| Compound | System | Functional | Remark | Thermochemical threshold energy at 0 K [eV] |
|---|---|---|---|---|
| gas-phase dissociative electron attachment e⁻ + Hf(vinyl)(NMe2)3 → Hf(NMe2)3⁻ + C2H3 | - | r2SCAN-D4//ωB97X-D3(BJ) | not checked against measurements | 3.55 |
| gas-phase dissociative electron attachment e⁻ + NbF5(OMe2) → NbF4(OMe2)⁻ (as loosely held pieces) + F | - | ωB97M-V//ωB97X-D3(BJ) | not checked against measurements | 4.35 |
| gas-phase dissociative electron attachment e⁻ + SbH2(NHtBu) → SbH(NHtBu) + H⁻ | - | r2SCAN-D4//ωB97X-D3(BJ) | not checked against measurements | 1.87 |
| dissociative ionization of gaseous Cr(C6H6)(CO)2 by electron impact to give Cr(CO)2 + C6H6⁺ + 2 e⁻ | - | ωB97M-V//ωB97X-D3(BJ) | not checked against measurements; a ground state's spin is unsure; spin-contaminated | 11.16 |
| gas-phase ion-pair formation e⁻ + Sb(NMe2)2 → Sb(NMe2)⁻ + NMe2⁺ (rearranged) + e⁻ | - | CCSD(T)//ωB97X-D3(BJ) | not checked against measurements | 6.78 |
| the gas-phase dissociative ionization e⁻ + Cr(CO)5(OH2) → Cr(CO)5⁺ + H2O + 2 e⁻ | - | B2GP-PLYP-D3(BJ)//ωB97X-D3(BJ) | not checked against measurements; a ground state's spin is unsure | 9.74 |
| the gas-phase dissociative ionization e⁻ + Co(NH2)(cod) → Co(NH2)⁺ + cod + 2 e⁻ | cod: 1,5-cyclooctadiene | ωB97M-V//ωB97X-D3(BJ) | not checked against measurements | 9.17 |
| gas-phase dissociative electron attachment e⁻ + Ti(OMe)4(OMe2) → Ti(OMe)4⁻ + Me2O | - | PBE0-D3(BJ)//ωB97X-D3(BJ) | not checked against measurements | -0.03 |